[r²SCAN] Ba2CaPt9 in R-3m: colour CIELAB (L*) = 80, colour CIELAB (a*) = 0.00, colour CIELAB (b*) = 5, colour CIELAB (C*) = 5
[r²SCAN] Cu2CoGa in F-43m: colour CIELAB (L*) = 83, colour CIELAB (a*) = 5, colour CIELAB (b*) = 4, colour CIELAB (C*) = 6
[r²SCAN] TiPd3Cu in Cmcm, no. 63: colour CIELAB (L*) = 82, colour CIELAB (a*) = 0.00, colour CIELAB (b*) = -1, colour CIELAB (C*) = 1
[r²SCAN] Ni2S in C2/c, no. 15: colour CIELAB (L*) = 79, colour CIELAB (a*) = -3, colour CIELAB (b*) = 4, colour CIELAB (C*) = 5
[r²SCAN] IrCuGa4 in I41/amd: colour CIELAB (L*) = 82, colour CIELAB (a*) = 8, colour CIELAB (b*) = 10, colour CIELAB (C*) = 13
[r²SCAN] Ba2Zn4In3Sn in P-4m2, no. 115: colour CIELAB (L*) = 79, colour CIELAB (a*) = 2, colour CIELAB (b*) = -1, colour CIELAB (C*) = 3
[r²SCAN] TaRhIrAl in I-4m2, no. 119: colour CIELAB (L*) = 76, colour CIELAB (a*) = 1, colour CIELAB (b*) = -2, colour CIELAB (C*) = 2
[r²SCAN] ZrTi2Ni2 in P4/mbm, no. 127: colour CIELAB (L*) = 79, colour CIELAB (a*) = 2, colour CIELAB (b*) = 2, colour CIELAB (C*) = 3
[r²SCAN] TmPd2Si2 in I4/mmm: colour CIELAB (L*) = 78, colour CIELAB (a*) = 3, colour CIELAB (b*) = 11, colour CIELAB (C*) = 11
[r²SCAN] Rh2Au3Zn4 in P-3m1, no. 164: colour CIELAB (L*) = 77, colour CIELAB (a*) = 4, colour CIELAB (b*) = 9, colour CIELAB (C*) = 10
[r²SCAN] Cu6SnGe in P-6m2, no. 187: colour CIELAB (L*) = 86, colour CIELAB (a*) = -4, colour CIELAB (b*) = 14, colour CIELAB (C*) = 14
[r²SCAN] BaLaMg10 in Pmmm, no. 47: colour CIELAB (L*) = 85, colour CIELAB (a*) = 1, colour CIELAB (b*) = -2, colour CIELAB (C*) = 2
[r²SCAN] LaZrIr2Zn in I-4m2, no. 119: colour CIELAB (L*) = 77, colour CIELAB (a*) = 3, colour CIELAB (b*) = 1, colour CIELAB (C*) = 3
[r2SCAN+rVV10] BaSrAs3 in Cmmm: colour CIELAB (L*) = 57, colour CIELAB (a*) = 2, colour CIELAB (b*) = -14, colour CIELAB (C*) = 14
[r²SCAN] YNiPtGa in P63mc, no. 186: colour CIELAB (L*) = 79, colour CIELAB (a*) = -1, colour CIELAB (b*) = 9, colour CIELAB (C*) = 9
[r²SCAN] Sr8Pd3Pt2 in Cmmm, no. 65: colour CIELAB (L*) = 80, colour CIELAB (a*) = -1, colour CIELAB (b*) = 12, colour CIELAB (C*) = 12
[r²SCAN] YbAmO4 in R-3m, no. 166: colour CIELAB (L*) = 56, colour CIELAB (a*) = -9, colour CIELAB (b*) = 19, colour CIELAB (C*) = 21
[r²SCAN] Ta2V3Ir in P63/mmc, no. 194: colour CIELAB (L*) = 82, colour CIELAB (a*) = -2, colour CIELAB (b*) = 2, colour CIELAB (C*) = 2
[r²SCAN] Ba2Ag5In5 in Amm2: colour CIELAB (L*) = 81, colour CIELAB (a*) = 2, colour CIELAB (b*) = -1, colour CIELAB (C*) = 2
[r²SCAN] CaRh6SiAs3 in P-6m2, no. 187: colour CIELAB (L*) = 76, colour CIELAB (a*) = 2, colour CIELAB (b*) = -2, colour CIELAB (C*) = 3
[r²SCAN] Sc2Ir3Al9 in Cmcm: colour CIELAB (L*) = 75, colour CIELAB (a*) = 0.00, colour CIELAB (b*) = 2, colour CIELAB (C*) = 2
[r²SCAN] YSc2Pd4Ga in R-3m, no. 166: colour CIELAB (L*) = 74, colour CIELAB (a*) = 4, colour CIELAB (b*) = 8, colour CIELAB (C*) = 9
[r²SCAN] Sc3Pd2Al in P4/mmm, no. 123: colour CIELAB (L*) = 76, colour CIELAB (a*) = -2, colour CIELAB (b*) = 11, colour CIELAB (C*) = 11
[r2SCAN+rVV10] Y5Sb4As in I4/mmm, no. 139: colour CIELAB (L*) = 68, colour CIELAB (a*) = 0.00, colour CIELAB (b*) = 1, colour CIELAB (C*) = 1
[r²SCAN] ZrNb2P in Cmcm, no. 63: colour CIELAB (L*) = 77, colour CIELAB (a*) = 0.00, colour CIELAB (b*) = 1, colour CIELAB (C*) = 1
[r²SCAN] V2Pd2C in R-3m, no. 166: colour CIELAB (L*) = 83, colour CIELAB (a*) = 0.00, colour CIELAB (b*) = 2, colour CIELAB (C*) = 2
[r²SCAN] La2Pd2Pt4Si in I4/mmm, no. 139: colour CIELAB (L*) = 76, colour CIELAB (a*) = 3, colour CIELAB (b*) = 3, colour CIELAB (C*) = 4
[r2SCAN+rVV10] CaLa2BiN in P4/mmm: colour CIELAB (L*) = 49, colour CIELAB (a*) = 2, colour CIELAB (b*) = -22, colour CIELAB (C*) = 22
[r2SCAN+rVV10] SrCoSi in P4/nmm: colour CIELAB (L*) = 69, colour CIELAB (a*) = 1, colour CIELAB (b*) = 13, colour CIELAB (C*) = 13
[r²SCAN] BaPt5Ge3 in Cmcm, no. 63: colour CIELAB (L*) = 76, colour CIELAB (a*) = 0.00, colour CIELAB (b*) = 3, colour CIELAB (C*) = 3
[r²SCAN] La4Cu3In in Pmm2, no. 25: colour CIELAB (L*) = 81, colour CIELAB (a*) = -3, colour CIELAB (b*) = 9, colour CIELAB (C*) = 10
[r²SCAN] CaPt2Zn9 in I41/amd, no. 141: colour CIELAB (L*) = 84, colour CIELAB (a*) = 3, colour CIELAB (b*) = 7, colour CIELAB (C*) = 8